Computed values

monoclinic Cu4W (C2/m, #12) / HSE06 / atomic volume: 13 Å^3/atom
orthorhombic calcium pyroniobate (Cmc21, #36) / HSE06 (remark: without LO-TO splitting) / maximum zone-center phonon frequency (no LO-TO splitting): 912 1/cm
Rb2Zn2PAs (P-6m2) / MS2 / atomic volume: 27 Å^3/atom
trigonal CrAu2O2 (P-3m1, #164), under biaxial strain of -1% in the (0001) plane / HSE06 / theoretical bandgap energy: 0.0 eV
MgYAu2Zn2 (P-3m1) / PBEsol / (ρλ)_ab: 10.47 10⁻¹⁶ Ω m² / ρ_0λ along c: 11.71 10⁻¹⁶ Ω m² / Poisson's ratio (Hill): 0.334 / aggregate compressional wave velocity V_P: 3.833 km s⁻¹ / speed of sound (shear waves, polycrystal): 1.912 km s⁻¹ / Debye temperature derived from elastic moduli: 241.7 K
Ni5SbTe2 (I4/mmm), at 4 GPa / HSE06 / theoretical bandgap energy: 0.0 eV
CuO (P42/mmc) / PBEsol+DMFT / maximum dynamically screened moment of a d shell in the paramagnetic state: 0.829 Bohr magnetons / largest instantaneous d-shell magnetic moment: 0.936 Bohr magnetons
tetragonal Al2GaIn3As6 (P-4m2, #115) / TM / theoretical direct band gap: 0.684 eV